Computed values

BeZnO₂ (space group Pna2₁), carriers: electrons by full matrix elements in PBEsol, on HSE06's bands → electron mobility from full matrix elements 180 cm²/(V s)
V2GaC (space group P63/mmc) by r2SCAN, from the optical spectrum → plasma energy of the free electrons 3.98 eV
In₅As₃S₃ (space group Pmm2) by r2SCAN, on the structure from HSEsol, of the electrons alone, at long wavelengths → refractive index in r2SCAN 2.815, birefringence in r2SCAN 0.191
MoScSi (space group Pnma) by anisotropic Eliashberg theory in PBEsol → superconducting temperature by anisotropic Eliashberg theory 0.0 K
GaHg₂CuTe₄ (space group I4̄2m) by Boltzmann equation in r2SCAN+rVV10 (remark: without scattering by electrons) → ratio of the best direction's lattice thermal conductivity to the worst's at 300 K by the Boltzmann equation in r2SCAN 1.66, lattice thermal conductivity in its worst direction at 300 K by the Boltzmann equation in r2SCAN 0.94 W/(m K), mean lattice thermal conductivity at 300 K by the Boltzmann equation in r2SCAN 1.35 W/(m K)
ZnCuAgSiTe₄ (space group I4̄) by DD-r2SCANH with spin-orbit coupling → computed band gap 0.72 eV
K2Hf2S5 (space group C2/m), wavelength: 850, thickness: 1000, diameter: 20, bias: 1, gap: HSE06, bands: hse06 by HSE06, with r2SCAN's spin-orbit correction → computed band gap in the photodiode 1.93 eV
(111)-oriented AlCr₂B₂ surface (space group Cmmm) by r²SCAN → surface energy 2.40 J/m²
Dion–Jacobson perovskite Nb₃Sr₂RbO₁₀ by r²SCAN → formation energy -3.06 eV per atom
NbMg₂N₃ (space group C2/c) by Boltzmann equation in r2SCAN → share of the lattice thermal conductivity that is tunnelling between modes at 300 K by the Boltzmann equation in r2SCAN 2.10 %, ratio of the best direction's lattice thermal conductivity to the worst's at 300 K by the Boltzmann equation in r2SCAN 2.29, lattice thermal conductivity in its worst direction at 300 K by the Boltzmann equation in r2SCAN 13.96 W/(m K), mean width of the phonons, as a share of their frequency, at 300 K by the Boltzmann equation in r2SCAN 1.34 %, mean lattice thermal conductivity in r2SCAN at 300 K 20.0 W/(m K)
ZnBeGe₂As₄ (space group I4̄) by r²SCAN → lattice thermal conductivity along a at 300 K by the Boltzmann equation in r2SCAN 28.92 W/(m K), lattice thermal conductivity along b at 300 K by the Boltzmann equation in r2SCAN 28.92 W/(m K), lattice thermal conductivity along c at 300 K by the Boltzmann equation in r2SCAN 25.16 W/(m K), free path beyond which half of the heat is carried at 300 K by the Boltzmann equation in r2SCAN 289.8 nm, mean lattice thermal conductivity with one isotope of each element at 300 K by the Boltzmann equation in r2SCAN 28.97 W/(m K), share of the heat-carrying phonons' scattering that is by four-phonon collisions at 300 K by the Boltzmann equation in r2SCAN 7.8 %
SrGeB₂O₆ (space group R3̄) by HSE06 → lattice thermal conductivity in its best direction at 300 K by the Boltzmann equation in HSE06 11.09 W/(m K)